crystal  space group  system  theory  remark  result
Cd₅ZnSeS₃Te₂  Cm, #8  -  HSE06  -  d_min(Cd–first shell) 2.541 Å; longest Cd bond length in the first coordination shell 2.837 Å
CdSnSiO₅  C2/c, #15  -2.4% [001] uniaxial strain  r²SCAN  doubtful: two programs disagree under PBEsol  d_min(Cd–first shell) 2.143 Å
Cd₂Sn₂P₃Sb  C2, #5  -  r²SCAN  -  d_min(Cd–first shell) 2.571 Å; longest Cd bond length in the first coordination shell 2.797 Å
Cu₂CdSiSSe₃  Cm, #8  -  HSE06  -  d_min(Cd–first shell) 2.587 Å; longest Cd bond length in the first coordination shell 2.670 Å
cadmium mercury zinc telluride Cd₃HgZn₂Te₆  Cm, #8  -  HSE06  -  d_min(Cd–first shell) 2.821 Å; longest Cd bond length in the first coordination shell 2.844 Å
Be₂Cd₂ZnHgS₆  Cm, #8  -  r²SCAN  -  d_min(Cd–first shell) 2.475 Å; longest Cd bond length in the first coordination shell 2.535 Å
cadmium mercury zinc selenide Cd₂Hg₂ZnSe₅  Cm, #8  -  r²SCAN  -  d_min(Cd–first shell) 2.645 Å; longest Cd bond length in the first coordination shell 2.661 Å
CdZn2SSe2  Cm  -  r²SCAN  -  d_min(Cd–first shell) 2.548 Å; longest Cd bond length in the first coordination shell 2.647 Å